Q: What does SevenNet-l3i5+D3(BJ) (machine-learned potential) give for a Ge-for-Bi substitution (site 2 of 2) in triclinic BiTaO4 (substitution level 1/4)?
A: The substitution energy is 1.3 eV.

Task: estimate the PBEsol result for a (110) slab of cubic MgIrCoAl (space group F-43m) (slab thickness = 4.2 Å).
Answer: density of states within about 0.2 eV of the Fermi level 1.121 states/eV per atom, spin polarisation near the Fermi level -53.05 % and largest spin moment on one atom 1.423 μB

Q: What does r2SCAN give for a neutral Co vacancy in ScFeCo2C (space group P4/mmm) (30-atom cell) (remark: doubtful)?
A: The mean outward shift of the defect site's first shell of neighbours is -0.130 Å and the largest shift of a host atom is 0.278 Å.

Task: estimate the HSE06 result for a (100) slab of tetragonal YNi2Sb2 (space group P4/nmm) (slab thickness = 4.4 Å).
Answer: computed band gap 0.0 eV

Q: What does r2SCAN give for an Au-for-Ir substitution in tetragonal Ti2IrSi2 (space group P4/mbm) (substitution level 1/8)?
A: The density of states within about 0.4 eV of the Fermi level is 0.469 states/eV per atom.

Q: What does MN12-L give for a Ni-for-Cr substitution (next to 8 Cr) in cubic V3Cr5 (space group Im-3m) (substitution level 1/20)?
A: The density of states within about 0.4 eV of the Fermi level is 0.770 states/eV per atom.

Q: What does HSE06 give for a (100) slab of tetragonal NiAg2Zn5 (space group I4/mmm) (slab thickness = 10.0 Å)?
A: The work function is 4.3 eV.

Task: estimate the vdW-DF2 result for orthorhombic La4SbSeS2 (space group Pmmm) (remark: doubtful: it includes the strain energy of another functional's geometry).
Answer: energy of mixing from La4SbSe3 and La4SbS3 in the Pmmm structure 18.91 meV/atom